[HISS] tetragonal Hf3Zn2(101) slab [P4/mmm], 9.5 Å thick film: work function = 4.03 eV
[HISS] hexagonal Zr4InC2S(11-20) slab [P-6m2], 6.7 Å thick film: work function = 3.14 eV
[r²SCAN] tetragonal Ti3Cu2(101) slab [I4/mmm], 12.0 Å thick film: work function = 3.60 eV
[HSE12s] trigonal Ru3CuAl2(10-10) slab [P-3m1], 10.9 Å thick film: work function = 4.82 eV
[r²SCAN] cubic MgRh2In(110) slab [Fm-3m], 6.6 Å thick film: work function = 4.50 eV
[r²SCAN] TiW2NbO8, thin film exposing the (010) face, ~10 Å thick, indexed on the ordered crystal's axes: work function = 5.06 eV
[optPBE-vdW] TaW2Mo8 [C2/m], (001) surface, 17.8 Å film: work function = 4.19 eV
[GGA-PBEsol] monoclinic PtAu3In2(100) slab [C2/m], 6.3 Å thick film: work function = 4.52 eV
[BLYP] Rh5Pt2 [I4/mmm], (100) surface, 6.7 Å film: work function = 4.22 eV
[SG4] Pt2Sn5, thin film exposing the (10-11) face, ca. 8 Å thick, outermost tin exchanged for lead: work function = 3.81 eV
[r²SCAN+D3(BJ)-ATM] tetragonal Ti4RuAg(110) slab [P4/mmm], 4.2 Å thick film: work function = 4.06 eV
[GGA-PBEsol] Ta2CS2, two-dimensional structure: work function = 5.36 eV